Simulation summary

compound & space group & system & method & remark & result \\
\hline
Cu3Si & Pmmn & Fe substituting for Cu (site 1 of 2), 1 in 24 & vdW-DF2 & doubtful: the result may owe much to the strain of another method's geometry & total spin moment per cell 1.146 Bohr magnetons; maximum spin magnetic moment on a single atom 1.220 Bohr magnetons \\
titanite-type CaAlSiO₄F & - & aluminum-site germanium (Ge(Al)), 1 of 6 replaced & Hartree-Fock & - & total spin moment per cell 1 Bohr magnetons; maximum spin magnetic moment on a single atom 0.382 Bohr magnetons \\
mullite-type Bi₂Al₄O₉ & - & oxygen-site phosphorus (P(O)) (site 2 of 4), 1 of 18 replaced & r2SCAN & - & total spin moment per cell 1 Bohr magnetons; maximum spin magnetic moment on a single atom 0.444 Bohr magnetons \\
ZrVSi₂O₇ & C2, no. 5 & neutral oxygen vacancy defect (Va(O)) (site 3 of 4), 33 atoms/cell & EV93 & - & total spin moment per cell 9.002 Bohr magnetons; maximum spin magnetic moment on a single atom 2.548 Bohr magnetons \\
LiLa₂FeO₆ & R3̄, no. 148 & oxygen-site sulfur (S(O)), doped with 16.7% sulfur & r2SCAN & not the ground state & total spin moment per cell 3 Bohr magnetons; maximum spin magnetic moment on a single atom 2.508 Bohr magnetons \\
Sc₃AlO₆ & Cmc2₁, no. 36 & oxygen-site chlorine (Cl(O)) (site 2 of 4), 1 of 24 replaced & PBEsol & - & total spin moment per cell 1 Bohr magnetons; maximum spin magnetic moment on a single atom 0.112 Bohr magnetons \\
Ba3ScRu2O9 & P-3m1 & K substituting for Ba (site 1 of 2), 1 in 6 & HSE06 & - & total spin moment per cell 0.000 Bohr magnetons; maximum spin magnetic moment on a single atom 1.961 Bohr magnetons \\
CsAsH & C2/m, no. 12 & neutral hydrogen vacancy defect (Vac(H)), 54 atoms/cell & r2SCAN & - & total spin moment per cell 1 Bohr magnetons; maximum spin magnetic moment on a single atom 0.232 Bohr magnetons \\
mercury chromite & I4₁/amd, no. 141 & neutral hydrogen in an interstitial position (Hᵢ), 28 atoms/cell & HSE06 & doubtful & total spin moment per cell 0.250 Bohr magnetons; maximum spin magnetic moment on a single atom 2.944 Bohr magnetons \\
In₄GaAl₃P₈ & Cm, no. 8 & neutral indium vacancy defect (Vac(In)) (site 3 of 3), 32 atoms/cell & LDA & doubtful: the moment doesn't fit the electron count, so bands are partly filled on this k-mesh & total spin moment per cell 0.551 Bohr magnetons; maximum spin magnetic moment on a single atom 0.120 Bohr magnetons \\
Ba₃HfTi₂O₉ & P3̄m1, no. 164 & titanium-site vanadium, 1 of 4 replaced & PBEsol & - & total spin moment per cell 1 Bohr magnetons; maximum spin magnetic moment on a single atom 0.715 Bohr magnetons \\
2H-copper aluminum oxide & - & copper-site tellurium (Te(Cu)), 1 of 8 replaced & PBEsol & doubtful & total spin moment per cell 0.125 Bohr magnetons; maximum spin magnetic moment on a single atom 0.023 Bohr magnetons \\
W₃Se₂Te₄ & P6̄m2, no. 187 & tellurium-site phosphorus (P(Te)) (site 1 of 2), 1 of 16 replaced & LDA & doubtful & total spin moment per cell 0.000 Bohr magnetons; maximum spin magnetic moment on a single atom 0.000 Bohr magnetons \\
potassium μ-oxo-bis(pentachlororuthenate(IV)) & I4/mmm, no. 139 & potassium-site calcium (Ca(K)) (12-fold site), doped with 25% calcium & PBEsol & - & total spin moment per cell 1 Bohr magnetons; maximum spin magnetic moment on a single atom 0.261 Bohr magnetons \\
ScSbO₄ & I4₁md, no. 109 & neutral scandium on the antimony site (Sc(Sb)), 24 atoms/cell & vdW-DF-cx & - & total spin moment per cell 1.917 Bohr magnetons; maximum spin magnetic moment on a single atom 0.506 Bohr magnetons \\
V2OF4 & P-1 & neutral O vacancy, 28-atom cell & PBEsol & doubtful: it relaxed to a cell whose proportions differ from the given one's by over 8% & total spin moment per cell 18 Bohr magnetons; maximum spin magnetic moment on a single atom 2.158 Bohr magnetons \\
Rb₃KCu₂P₂ & Pm, no. 6 & neutral rubidium vacancy defect (Vac(Rb)) (site 2 of 3), 32 atoms/cell & N12 & doubtful & total spin moment per cell 0.000 Bohr magnetons; maximum spin magnetic moment on a single atom 0.000 Bohr magnetons \\
magnesium peroxide & Pa3̄, no. 205 & magnesium-site bromine (Br(Mg)), 1 of 8 replaced & GAM & - & total spin moment per cell 2.998 Bohr magnetons; maximum spin magnetic moment on a single atom 0.941 Bohr magnetons \\
Y2O2BrI & P4mm & neutral Br vacancy, 48-atom cell & r²SCAN+rVV10 & - & total spin moment per cell 1 Bohr magnetons; maximum spin magnetic moment on a single atom 0.026 Bohr magnetons \\
RbC2N2I3 & Pmmn & Se substituting for I (1-fold site), 1 in 12 & PBEsol & - & total spin moment per cell 1 Bohr magnetons; maximum spin magnetic moment on a single atom 0.222 Bohr magnetons \\
Ba2FeNbO6 & Fm-3m & neutral Nb vacancy, 40-atom cell & PBEsol+SOC & not the ground state; doubtful: the moment doesn't fit the electron count, so bands are partly filled on this k-mesh & total spin moment per cell 14.31 Bohr magnetons; maximum spin magnetic moment on a single atom 3.237 Bohr magnetons; maximum absolute site-resolved orbital moment m_orb 0.026 Bohr magnetons \\
Rb₄K₂Fe₂O₅ & Cm, no. 8 & neutral oxygen vacancy defect (Vac(O)) (site 3 of 3), 26 atoms/cell & r2SCAN & doubtful & total spin moment per cell 0.000 Bohr magnetons \\
In₅GaP₅As & Pmm2, no. 25 & neutral phosphorus vacancy defect (Vac(P)) (site 1 of 5), 24 atoms/cell & BLYP & doubtful & total spin moment per cell 0.417 Bohr magnetons; maximum spin magnetic moment on a single atom 0.085 Bohr magnetons \\
anatase titanium dioxide & - & titanium-site lutetium (Lu(Ti)), 1 of 10 replaced & rev-vdW-DF2+U & doubtful: the moment doesn't fit the electron count, so bands are partly filled on this k-mesh & total spin moment per cell 0.891 Bohr magnetons; maximum spin magnetic moment on a single atom 0.087 Bohr magnetons \\
ZrFe12 & Immm & neutral Fe vacancy (site 3 of 3), 26-atom cell & HISS & - & total spin moment per cell 62.09 Bohr magnetons; maximum spin magnetic moment on a single atom 3.178 Bohr magnetons \\
Ga₂S₂Te & I4₁md, no. 109 & gallium-site tantalum (Ta(Ga)), 1 of 16 replaced & r²SCAN+D3(BJ) & - & total spin moment per cell 2 Bohr magnetons; maximum spin magnetic moment on a single atom 1.001 Bohr magnetons \\
RbAlS₂ & C2, no. 5 & aluminum-site zinc (Zn(Al)) (site 1 of 2), doped with 12.5% zinc & r2SCAN & - & total spin moment per cell 0.998 Bohr magnetons; maximum spin magnetic moment on a single atom 0.115 Bohr magnetons \\
copper(I) dicyanamide & Cmcm, no. 63 & copper-site tin (Sn(Cu)), 1 of 6 replaced & rVV10 & doubtful & total spin moment per cell 0.125 Bohr magnetons; maximum spin magnetic moment on a single atom 0.017 Bohr magnetons \\
TlSe-type In₀.₅Ga₀.₅Te & - & gallium-site niobium (Nb(Ga)), 1 of 8 replaced & PBEsol & doubtful: the moment doesn't fit the electron count, so bands are partly filled on this k-mesh & total spin moment per cell 1.055 Bohr magnetons; maximum spin magnetic moment on a single atom 0.630 Bohr magnetons \\
VNbW2O10 & P4mm & neutral O vacancy (next to 1 Nb and 1 W), 28-atom cell & r2SCAN & - & total spin moment per cell 1.996 Bohr magnetons; maximum spin magnetic moment on a single atom 0.703 Bohr magnetons \\
MnGa2Se4 & I-4 & Ge substituting for Ga (site 2 of 2), 25% Ge & LDA & - & total spin moment per cell 9.083 Bohr magnetons; maximum spin magnetic moment on a single atom 4.546 Bohr magnetons \\
KTiPSe₅ & P1̄, no. 2 & neutral phosphorus on the selenium site (P(Se)) (site 4 of 4), 32 atoms/cell & PBEsol & - & total spin moment per cell 1 Bohr magnetons; maximum spin magnetic moment on a single atom 0.243 Bohr magnetons \\